Computed values

Ge₅SiN₈ (space group Pm), In_{Ge} (site 3 of 5), 10% In doping by r2SCAN → length of lattice vector a 8.127 angstrom, lattice parameter b 3.083 angstrom, unit cell dimension c 7.995 angstrom, avg. dopant–NN distance (4 neighbors) 2.051 angstrom, atomic volume change ΔΩ/Ω_0 3.499 %
Na₂Sr₂CS (space group P-6), As_{S} (site 2 of 3), 1/6 substitution by PBEsol (remark: doubtful) → total magnetic moment per cell 0.997 μB
Hf2ZrVN4 (space group Cmmm) by HSE06 → max. atomic spin moment m_s 1.819 μB
Al3GaO6 (space group Cm), Pb substituting for Al (site 1 of 3), 1 in 9 by PBE → total magnetic moment per cell 0.998 μB, max. atomic spin moment m_s 0.439 μB
D03 Fe₃Ga, (110) facet, 4.0 Å thick by MACE-MPA-0 (machine-learned potential) → E_surf 1.77 J m-2
potarite (PdHg) by PBEsol → length of lattice vector a 3.034 angstrom, unit cell dimension c 3.711 angstrom; vs measured: a = 3.02, c = 3.706 Å (potarite, tetragonal)
MgZnGe₄O₁₀ (space group Amm2) by PBE (remark: doubtful) → harmonic mean of the directional hole effective masses 1.741 m0
MgZnF₄, thin film exposing the (100) face, ~13 Å slab cut parallel to {110} of the tetragonal parent structure, with Br occupying the outermost F sites by PBE → workfunction 5.38 eV
TaWTe₄ (space group P-6m2), Sb_{Te} (next to 3 Ta), 25% Sb doping by revTPSS (remark: doubtful: the average over energy may be far from the value at the Fermi level itself, and can even change the other way) → near-Fermi-level density of states (DOS, window half-width ≈ 0.4 eV) 0.428 states/eV per atom
AgBiPI (space group R3m), (11-20) facet, 8.1 Å thick by PBEsol+D3(BJ) → E_vac − E_VBM 4.92 eV
Mo₃CrN₄ (space group P-3m1), (10-10) facet, 12.3 Å thick by PBE (remark: doubtful) → average nearest-neighbour interatomic distance 2.085 angstrom, extent of the slab's atomic coordinates along the surface normal 11.30 angstrom, minimum atomic pair distance r_min 1.906 angstrom
YScAl2Ga2N6 (space group Pmm2) by PBE → avg. distance from Al to its 6 NNs 2.133 angstrom
Sc₃BiSb₄Se₄Te₈, atomically thin sheet by HSE06 → calculated VBM–CBM gap 1.33 eV
MnNiTe2 (space group P-3m1), (10-10) surface, 10.4 Å film by MS2 (remark: doubtful) → workfunction 4.78 eV
D019 yttrium trialuminide, Alᵢ⁰, 24-site supercell by r2SCAN → near-Fermi-level density of states (DOS, window half-width ≈ 0.4 eV) 0.268 states/eV per atom
NaLiGe2Si2N6 (space group Cm), C substituting for N (next to 2 Ge), 16.7% C by PBE → total magnetic moment per cell 1 μB, max. atomic spin moment m_s 0.415 μB
MgZnO₂ (space group Cm), (010) facet, 6.6 Å thick by PBE → E_vac − E_VBM 5.73 eV
antimony(III) telluride (Sb₂Te₃) (space group R-3m), atomically thin sheet, 2-layer stack by PBE+D3(BJ) → cleaving energy 0.47 J m-2
quartz-type germania, (0001) facet, 7.7 Å thick by HSE06@PBE → E_vac − E_VBM 9.63 eV
AgAl (space group R-3m) by PET-MAD-S 1.6 (machine-learned potential) → average volume per atom 16.5 Å3/atom
In7N2P5 (space group Cm) by PBE+D3 (remark: doubtful: it includes the strain energy of another functional's geometry) → formation energy -0.08 eV/atom
Ag, (0001) film, about 7 Å thick, with Pd for the outermost Ag by PBEsol → workfunction 5.41 eV
orthorhombic magnesium germanium nitride by PBE → average volume per atom 12.1 Å3/atom
Ge₂CO₂ (space group I-4m2), Cl_{O}, 1 in every 10, with -0.5% equibiaxial strain parallel to (001) in the ordered crystal's frame by PBE+D3(BJ) → length of lattice vector a 3.115 angstrom, unit cell dimension c 13.96 angstrom, avg. dopant–NN distance (2 neighbors) 2.329 angstrom, atomic volume change ΔΩ/Ω_0 10.71 %